First-principles data

We ran r²SCAN+rVV10 on wurtzite Al0.75Sc0.25N in which Zn replaces 18.8% of the cations and 6.25% of the N sites are left vacant for charge compensation (fully relaxed Al27Sc12Zn9N45 supercell, one special quasi-random structure) and found that its basal-plane static dielectric constant at fixed strain is 9.25 and its ε∥(0) for E ∥ c at fixed strain is 13.30.

We ran PW6B95-D3(BJ)//ωB97X-D3(BJ) on the reactant complex of the gas-phase protolysis Zn(C2H5)2 + (CH3)2NNH2 → Zn(CH3N(CH3)NH)(C2H5) + C2H6 (singlet) (remark: not checked against measurements) and found that its relative enthalpy at 298 K (vs. separated reactants) is -40.2 kJ mol⁻¹.